Calculations on vacancy-mediated calcium diffusion in Ta<sub>2</sub>AlC (P6<sub>3</sub>/mmc) (Ca substituting for Al together with an Al vacancy as the initial state, whose lowest-energy solute-vacancy complex places Ca on an Ta site) with PBEsol on r2SCAN geometries (remark: not checked against measurements; an upper bound; activation energies built on it missed their lab check) yield an E<sub>m</sub> in the (001) plane of 0.73 eV and an energy of the highest solute–vacancy exchange transition state above the lowest-energy solute–vacancy pair of 0.45 eV.
Calculations on As migration by the interstitial mechanism in ZrSiO4 (I41/amd) (path: the lowest for long-range travel along one line, charge +3) with r²SCAN (remark: not checked against measurements) yield a migration barrier E<sub>m</sub> of 1.32 eV.
With RPBE on r2SCAN geometries, we obtain for vacancy-mediated potassium diffusion in NiAl (Pm-3m) (substitutional on the Ni site, paired with V_Ni) (remark: not checked against measurements; an upper bound; activation energies built on it missed their lab check) an E<sub>m</sub> (3D) of 2.46 eV and an energy of the highest solute–vacancy exchange transition state above the lowest-energy solute–vacancy pair of 0.18 eV.
Calculations on Os migration by the vacancy mechanism in Cu (Fm-3m) (on Cu's site, paired with a vacancy of Cu) with RPBE on r2SCAN geometries (remark: not checked against measurements) yield an E<sub>m</sub> (3D) of 1.46 eV, an energy of the highest solute–vacancy exchange transition state above the lowest-energy solute–vacancy pair of 1.46 eV and an E<sub>b</sub>(solute–vacancy), with E<sub>b</sub> > 0 for attraction of 0.04 eV.
Calculations on vacancy-mediated osmium diffusion in V<sub>2</sub>AlC (P6<sub>3</sub>/mmc) (substitutional on the Al site, paired with V_Al) with PBEsol on r2SCAN geometries (remark: not checked against measurements; activation energies built on it missed their lab check) yield an E<sub>m</sub> in the (001) plane of 1.34 eV and an energy of the highest solute–vacancy exchange transition state above the lowest-energy solute–vacancy pair of 1.34 eV.
With optB86b-vdW on r2SCAN geometries, we obtain for diffusion of interstitial gold in WC (P-6m2) (remark: not checked against measurements) an E<sub>m</sub> in the (001) plane of 2.47 eV, an upper bound on the barrier to 3D long-range migration, E<sub>m</sub> of 4.31 eV, a formation energy of the highest transition state for Au migration, referenced to bulk Au of 15.72 eV, an energy of the true interstitial relative to the lowest-energy configuration, in which it occupies a host site of 1.15 eV and an activation energy for migration as a true interstitial, with no stop on a host atom's site of 4.65 eV.
With GGA-PBEsol, we obtain for the Si atom adsorbed on the Ca/Si-terminated R-3m-CaSi<sub>2</sub>(11-20) surface (top atoms rearranged into the most stable geometry found in the bulk-terminated surface cell) (remark: the same calculation in r2SCAN missed its lab check on pure metals' adatoms; a lower path may exist; may depend on the cell's size; this form of the face wouldn't be stable in equilibrium) a migration energy barrier in the [1-10] direction of 0.90 eV, a hopping barrier across [1-10] of 1.01 eV and a barrier height for diffusion across [1-10] (lowest metastable state on the path taken as zero) of 0.97 eV.
Calculations on vacancy-mediated osmium diffusion in NbC (Fm-3m) (substitutional on the C site, paired with V_C) with r²SCAN (remark: not checked against measurements; activation energies built on it missed their lab check) yield an E<sub>m</sub> (3D) of 2.34 eV and an energy of the highest solute–vacancy exchange transition state above the lowest-energy solute–vacancy pair of 0.98 eV.
With optB86b-vdW on r2SCAN geometries, we obtain for Sb migration by the vacancy mechanism in Al (Fm-3m) (on Al's site, paired with a vacancy of Al) (remark: not checked against measurements) an E<sub>m</sub> (3D) of 0.58 eV, an energy of the highest solute–vacancy exchange transition state above the lowest-energy solute–vacancy pair of 0.30 eV and an E<sub>b</sub>(solute–vacancy), with E<sub>b</sub> > 0 for attraction of 0.33 eV.
With PBEsol on r2SCAN geometries, we obtain for vacancy-mediated potassium diffusion in ScAl (Pm-3m) (substitutional on the Al site, paired with V_Al) (remark: not checked against measurements; the whole cell distorts, so it may depend on the cell's size; activation energies built on it missed their lab check) an E<sub>m</sub> (3D) of 2.68 eV and an energy of the highest solute–vacancy exchange transition state above the lowest-energy solute–vacancy pair of 2.68 eV.
With r²SCAN, we obtain for vacancy-mediated zinc diffusion in MoP (P-6m2) (substitutional on the Mo site, paired with V_Mo) (remark: not checked against measurements; a structure wasn't relaxed in its final electronic state; a saddle isn't fully relaxed; activation energies built on it missed their lab check) an E<sub>m</sub> in the (001) plane of 3.82 eV, an upper bound on the barrier to 3D long-range migration, E<sub>m</sub> of 5.43 eV and an energy of the highest solute–vacancy exchange transition state above the lowest-energy solute–vacancy pair of 3.82 eV.
Calculations on diffusion of the O self-interstitial along the (001) twin boundary in monoclinic HfO2 (charge -2) with GGA-PBEsol (remark: the same calculation in r2SCAN missed its lab check; no finite-size charge correction) yield an energy barrier to migration along [100] of 1.09 eV, an energy barrier to migration along [010] of 1.09 eV and a minimum migration barrier over directions, relative to the bulk value of 0.87 eV.
With optB86b-vdW on r2SCAN geometries, we obtain for Nb migration by the interstitial mechanism in W2C (P-31m) (remark: not checked against measurements) an activation energy for migration in the [001] direction of 1.61 eV, an E<sub>m</sub> (3D) of 1.64 eV, a formation energy of the highest transition state for Nb migration, referenced to bulk Nb of 6.77 eV, an energy of the true interstitial relative to the lowest-energy configuration, in which it occupies a host site of 0.51 eV and an activation energy for migration as a true interstitial, with no stop on a host atom's site of 1.13 eV.
With PBEsol on r2SCAN geometries, we obtain for vacancy-mediated palladium diffusion in Mo<sub>2</sub>C (Pbcn) (on the Mo site, paired with a V_Mo, axes a < c < b) (remark: not checked against measurements; activation energies built on it missed their lab check) an activation energy for migration in the [001] direction of 2.96 eV, an upper bound on the migration barrier within the (010) plane of 3.09 eV, an upper bound on the barrier to 3D long-range migration, E<sub>m</sub> of 3.09 eV and an energy of the highest solute–vacancy exchange transition state above the lowest-energy solute–vacancy pair of 1.98 eV.
Calculations on vacancy-mediated gallium diffusion in TaB<sub>2</sub> (P6/mmm) (substitutional on the Ta site, paired with V_Ta) with optB86b-vdW on r2SCAN geometries (remark: not checked against measurements; activation energies built on it missed their lab check) yield an E<sub>m</sub> in the (001) plane of 4.47 eV, an upper bound on the barrier to 3D long-range migration, E<sub>m</sub> of 7.09 eV and an energy of the highest solute–vacancy exchange transition state above the lowest-energy solute–vacancy pair of 4.47 eV.
With RPBE on r2SCAN geometries, we obtain for vacancy-mediated iridium diffusion in NiSi (Pnma) (Ni sublattice, paired with V_Ni, lattice parameters b < a < c) (remark: not checked against measurements; activation energies built on it missed their lab check) an activation energy for migration in the [100] direction of 2.72 eV, an upper bound on the barrier to 3D long-range migration, E<sub>m</sub> of 2.79 eV and an energy of the highest solute–vacancy exchange transition state above the lowest-energy solute–vacancy pair of 2.79 eV.